Ti in P6/mmm, (11-20) surface / DFT-r2SCAN / surface energy per unit area: 2.30 J m-2 [measured: Ti (phase not stated): mean surface energy = 1.69 J/m² (solid-vapor, at the melting point)]